According to r2SCAN meta-GGA, TaFeNiRh (#47) has a shortest Ni–Rh distance of 2.65 Å and a shortest Ta–Fe distance of 2.65 Å.
According to r2SCAN+rVV10, UO2(NO3)2·6H2O (#36) has an average Bader volume of N of 5.3 Å^3, an average Bader volume of H of 1.7 Å^3, an average Bader volume of U of 14.6 Å^3 and an average Bader volume of O of 16.4 Å^3.